DFT results

DFT (PBE) predicts that Nb3MoRu5Co3 in Pmm2, orthorhombic has a length of lattice vector a of 3.754 Å, a cell parameter along the b axis of 3.838 Å, a unit-cell parameter c of 11.74 Å, a crystal density of 10.38 g cm⁻³, an average nearest-neighbor distance of 2.643 Å and a shortest bond length from Nb to its first coordination sphere of 2.573 Å.

DFT (PBE) predicts that Pb2AsTaO6 in Fm-3m, cubic has a calculated band gap of 0.90 eV.

PBE+D3(BJ) gives PtSSe in P21/m (remark: doubtful) an electronic DOS in a window of about ±0.2 eV centered on the Fermi energy of 0.150 states/eV per atom.

HSE06@PBE gives 6H-silicon carbide in P63mc, hexagonal (+2% biaxial strain parallel to (10-10)) a calculated band gap of 2.65 eV. Experiment gives unstrained SiC (6H, P63mc) a band gap of 3.03 eV.

DFT (PBEsol) predicts that MnPtNi6 in Fm-3m, cubic (uniaxial strain ∥ [001]: +2.25%, transverse dimensions constant) (remark: doubtful) has a spin polarization P close to the Fermi level of -50.18 %.

DFT (PBEsol) gives ordered Mg0.25Zn0.75O in P3m1, trigonal (remark: without LO-TO splitting) a highest Γ-point phonon frequency of 583 cm-1.

rSCAN gives InAl5P6 in Cm, monoclinic (at the lattice parameters of GaAl5P6) an orientationally averaged effective hole mass (harmonic average) of 0.451 mₑ.

DFT (PBEsol) gives rock-salt SrSe in Fm-3m an average ε∞ of 5.409, a polarization-averaged long-wavelength refractive index of 2.326 and a double refraction (ne − no) of 0.000. In the lab, it shows an electronic permittivity of 4.8 (rock-salt) and a refractive index of 2.22 (at 589 nm).